{"compound": "Y4Cu3Au", "space_group": "Pmm2", "method": "DFT-r2SCAN", "bulk modulus B_0 [GPa]": 75}